| Compound | Space group | Case | Functional | Remark | Result |
|---|---|---|---|---|---|
| Janus SnSSe | - | - | PBE+D3 | - | hole mass (harmonic mean over directions) 0.658 m_e |
| Mo2S2SeTe | Cm | - | PBE+D3(BJ) | - | hole mass (harmonic mean over directions) 0.843 m_e |
| GaSc4YN6 | No. 65 | - | r2SCAN | - | hole mass (harmonic mean over directions) 0.366 m_e |
| La4HfTi3O14 | R-3m | - | PBEsol | - | hole mass (harmonic mean over directions) 0.664 m_e; energy of mixing from La2Hf2O7 and La2Ti2O7 in the Fd-3m structure 2.433 meV/atom |
| GeP | No. 12 | free-standing 2D crystal, 3-layer | LDA | - | hole mass (harmonic mean over directions) 0.280 m_e |
| AlInO3 | No. 8 | - | mBJ | - | hole mass (harmonic mean over directions) 3.247 m_e |
| MgGeN2 | No. 156 | - | PBE | doubtful: the gap is so narrow that the bands may be inverted | hole mass (harmonic mean over directions) 0.391 m_e |
| Au4LiNaK2S4 | No. 44 | - | PBE | doubtful | hole mass (harmonic mean over directions) 1.052 m_e |